Computed values

[DFT-LDA] OsV₂ in P3̄m1, No. 164 (remark: doubtful: it includes the strain energy of another functional's geometry): energy of formation = -0.3 eV/atom
[PET-OMat-S (machine-learned potential)] Ge4S3Te in C2/m: energy of formation = -0.1 eV/atom
[BEEF-vdW] CuCoSnSe4 in Imma: energy of formation = -0.3 eV/atom
[PET-MAD-S 1.6 (machine-learned potential)] Pb3CdSnTe5 in R3m, R3m order with 7% unlike pairs: energy of formation = -0.5 eV/atom
[LAK] Al₃CuNiPt in Pmm2, No. 25 (remark: doubtful: it includes the strain energy of another functional's geometry): energy of formation = -0.3 eV/atom
[vdW-DF3-opt1] CdPb₃Te₄ in Amm2, No. 38 (remark: doubtful: it includes the strain energy of another functional's geometry): energy of formation = -0.3 eV/atom
[r2SCAN meta-GGA] MgAl2Se4 in Ima2, Ima2 order: energy of formation = -1.1 eV/atom
[DFT (PBEsol)] BiSe₄V in Pnna, No. 52: energy of formation = -0.3 eV/atom
[DFT (PBEsol)] C₆GeSi₅ in P3m1, No. 156: energy of formation = 0.5 eV/atom
[DFT (PBEsol)] Ag₂CaLa₂SrTe₆ in Pm, No. 6: energy of formation = -1.2 eV/atom
[BEEF-vdW] Ta8Ru3Zn in P4/mmm: energy of formation = -0.2 eV/atom
[TM] Ni₄Pt₄Ta in I4/mmm, No. 139 (remark: doubtful: it includes the strain energy of another functional's geometry): energy of formation = -0.3 eV/atom
[MACE-MPA-0 (machine-learned potential)] HgPb₃SnTe₅ in R3m, No. 160: energy of formation = -0.3 eV/atom
[r2SCAN meta-GGA] PSnZr₂ in P6₃/mmc, No. 194: energy of formation = -1.1 eV/atom
[r2SCAN meta-GGA] C₄Ta₃Ti in C2/m, No. 12: energy of formation = -0.8 eV/atom
[DFT-LDA] CCoY in P4₂/mmc, No. 131 (remark: doubtful: it includes the strain energy of another functional's geometry): energy of formation = -0.3 eV/atom
[WC] ZrHfCu in P4/nmm (remark: doubtful: it includes the strain energy of another functional's geometry): energy of formation = -0.1 eV/atom
[DFT (PBEsol)] GeORb in I4/mmm, No. 139: energy of formation = -0.9 eV/atom
[WC] B₅InP₃Sb₃ in P3m1, No. 156 (remark: doubtful: it includes the strain energy of another functional's geometry): energy of formation = 0.1 eV/atom
[DFT-LDA] Ca₂I₆Sn in R3̄m, No. 166 (remark: doubtful: it includes the strain energy of another functional's geometry): energy of formation = -1.7 eV/atom
[HSE06 hybrid DFT] HgMg₂MnTe₄ in P3m1, No. 156 (remark: not the ground state): energy of formation = -0.8 eV/atom
[MACE-MPA-0 (machine-learned potential)] CdN₂Ti in I4̄2d, No. 122: energy of formation = -0.7 eV/atom
[DFT (PBEsol)] Al₃CuNi₄ in P4/mmm, No. 123: energy of formation = -0.5 eV/atom
[WC] Ag₂AsS₃SeZn in Cc, No. 9 (remark: doubtful: it includes the strain energy of another functional's geometry): energy of formation = -0.2 eV/atom